Computed values

YScN2 (R-3m) / HSE06 hybrid DFT / calculated minimum vertical gap between the valence and conduction bands: 1.71 eV
Ca2MgBe2P2S2 (P-3m1) / HSE06+D3 / calculated minimum vertical gap between the valence and conduction bands: 2.81 eV / crystallographic density Dx: 2.69 g cm⁻³ / energy relative to the most stable decomposition products: 56 meV/atom
Bi1 La1 Mn1 O1 (P4/nmm, #129) / HSE06 hybrid DFT / calculated minimum vertical gap between the valence and conduction bands: 1.23 eV / crystallographic density Dx: 7.63 g cm⁻³ / energy relative to the most stable decomposition products: -69 meV/atom
Cs2S (Fm-3m) / HSE06+D3 / calculated minimum vertical gap between the valence and conduction bands: 3.56 eV / crystallographic density Dx: 3.92 g cm⁻³; vs expt.: Cs2S (Pnma): density = 4.15 g/cm³ (pycnometric)
RbBaTiNbO6 (P4mm) / HSE06 hybrid DFT / calculated minimum vertical gap between the valence and conduction bands: 2.68 eV / calculated Eg (with SOC): 2.13 eV
Ag1 F4 Na1 (I4/mcm, #140) / HSE06 hybrid DFT / calculated minimum vertical gap between the valence and conduction bands: 3.54 eV
Cl4 Ga2 Hg3 S2 (C2/m, #12) / HSEsol / calculated minimum vertical gap between the valence and conduction bands: 3.40 eV / calculated Eg (with SOC): 3.28 eV / crystallographic density Dx: 5.38 g cm⁻³ / energy relative to the most stable decomposition products: -15 meV/atom
Ce1 Cu2 O4 Sr1 (P2/m, #10) / r²SCAN+U / calculated minimum vertical gap between the valence and conduction bands: 1.68 eV / calculated Eg (with SOC): 1.55 eV